Computed values

crystal & symmetry & theory & remark & result \\
\hline
F-43m Li2AgSb(110) on Fd-3m Si(100), fit 2 & - & r2SCAN+rVV10 & - & work of separation per unit area 1.58 J m⁻²; shortest nearest-neighbour distance across the interface 2.49 Å; interface dipole potential step ΔV -0.613 eV \\
monolayer ZrSe2 on TaS2 & - & r2SCAN+rVV10 with HSE06 band edges & this method failed a lab check: a barrier's change between two contacts, against spectra & electron barrier height 0.985 eV; hole barrier height 0.0572 eV \\
C2/c Nb$_2$O$_5$ (001) on top of I$\bar{4}$2d CuInSe$_2$ (110), coincidence cell 2 & - & r2SCAN+rVV10 with HSE06 band edges & - & valence band offset (Nb$_2$O$_5$ relative to CuInSe$_2$) -3.20 eV; conduction band offset (Nb$_2$O$_5$ relative to CuInSe$_2$) 0.166 eV \\
F$\bar{4}$3m InP (110) on top of Pnma Sb$_2$Se$_3$ (100), coincidence cell 2 & - & r2SCAN+rVV10 with HSE06 band edges & - & valence band offset (InP relative to Sb$_2$Se$_3$) 0.143 eV; conduction band offset (InP relative to Sb$_2$Se$_3$) 0.184 eV \\
Pnma SrCO$_3$ (101) with a P4/ncc Sr$_3$SiO$_5$ (110) overlayer & - & r2SCAN+rVV10 & - & work of separation per unit area 0.775 J m⁻²; shortest nearest-neighbour distance across the interface 2.26 Å; interface dipole potential step ΔV 0.142 eV \\
Cmcm Sr$_3$Sn$_2$O$_7$ (100) with a C2/m CuAl (001) overlayer & - & r2SCAN+rVV10 & - & shortest nearest-neighbour distance across the interface 1.82 Å; interface dipole potential step ΔV 2.73 eV \\
P6$_3$22 BaAl$_2$O$_4$ (0001) with a R$\bar{3}$ CaPdF$_6$ (01$\bar{1}$2) overlayer, coincidence cell 2 & - & r2SCAN+rVV10 & - & work of separation per unit area 1.08 J m⁻²; shortest nearest-neighbour distance across the interface 1.70 Å; interface dipole potential step ΔV 1.05 eV \\
Sn3Te4 & R-3m & r2SCAN+rVV10 & - & mean atomic volume 31.9 Å³/atom \\